Computed values

We ran r2SCAN on Ni9Si4B2 (space group I-42m, No. 121) and found that its Re ε_r at 633 nm wavelength is 1.3 and its imaginary permittivity ε″ at 633 nm is 20.
When AlH5C6OCl2 (space group P-1, No. 2) is calculated with r2SCAN+rVV10, the m_e* (20° from [100]) is 1.1 m_0, the electron effective mass along [1−11] is 2.2 m_0 and the electron effective mass m_e* at 25° to [111] is 7.8 m_0.
We ran r2SCAN on LaYSi (space group P4/nmm, No. 129) and found that its avg. Bader vol. (La) is 28.3 Å³, its avg. Bader vol. (Y) is 19.3 Å³ and its avg. Bader vol. (Si) is 37.4 Å³.
When CuMnCr4S8 (space group F-43m) is calculated with r2SCAN, the modulus of rigidity is 34.6 GPa, the Young's modulus E is 92.4 GPa, the ν is 0.33, the mass density is 3.90 g/cm³, the incompressibility K is 92.9 GPa and the universal elastic anisotropy index is 0.04.
When Na3P (sodium phosphide) (space group P63cm, No. 185) is calculated with r2SCAN, the conduction-band density-of-states effective mass is 0.14 m_0, the CB effective density of states at room temperature is 1.4e+18 cm^-3, the energy difference between the first and second conduction bands is 1.02 eV, the hole effective mass is 2.1 m_0, the hole DOS effective mass is 4.5 m_0 and the effective density of states in the valence band at room temperature is 2.4e+20 cm^-3.
When Pb3Mn5V2O16 (space group P-3m1, No. 164) is calculated with r2SCAN+U, the conduction-band density-of-states effective mass is 2.1 m_0, the CB effective density of states at room temperature is 7.5e+19 cm^-3, the E(next same-spin CB) − E(lowest CB) is 0.15 eV, the energy offset to the CBM of the other spin channel is 0.65 eV, the hole effective mass is 8.9 m_0 and the hole DOS effective mass is 7.0 m_0.
We ran HSE06 on TiSnSe2 (space group P63/mmc, No. 194) and found that its magnitude of the largest Ti magnetic moment within atomic spheres is 0.56 μB.
When CuMnO2F2 (space group Cmmm) is calculated with r2SCAN+U+rVV10, the d(log moment)/d(log volume) is 0.09 and the incompressibility K is 63.0 GPa.
We ran r2SCAN on Y2(SeO3)3 (yttrium selenite) (space group P63/m, No. 176) and found that its hull distance is 48 meV atom⁻¹, its E_coh is 4.95 eV/atom and its mass density is 3.57 g/cm³.
When IrPSe (space group Pbca, No. 61) is calculated with r2SCAN, the computed hydrostatic deformation potential of the lowest direct gap (dE/d ln V) is -2.23 eV and the incompressibility K is 171 GPa.
We ran r2SCAN on ScPt2Ga2 (space group P21/m, No. 11) and found that its unscreened free-carrier plasma energy ħω_p is 3.43 eV, its lowest principal unscreened plasma frequency is 2.30 eV, its energy of the lowest-lying plasmon is 14.03 eV, its solar absorptance at zero transmittance is 48 %, its fraction of daylight transmitted by a 10-nm-thick film is 25 % and its width of the hyperbolic frequency range is 0.00 eV.
We ran r2SCAN on V5W2Fe (space group I4/mmm) and found that its E_form is -0.05 eV/atom.
When LiP4N7 (space group Pmn21) is calculated with r2SCAN, the cell volume per atom is 11.4 Å3/atom.
We ran r2SCAN on Na4PbF6 (space group Cmcm, No. 63) and found that its effective mass of holes in the a direction is 7.9 m_0.
We ran HSE06 on SrCaGe2O6 (space group C2/c, No. 15) and found that its computed minimum direct energy gap is 4.84 eV and its computed band gap with SOC is 4.72 eV.
When Mn(OH)Br (space group P63mc, No. 186) is calculated with r2SCAN+U+rVV10, the VB1–VB2 splitting in the spin channel of the VBM is 0.00 eV.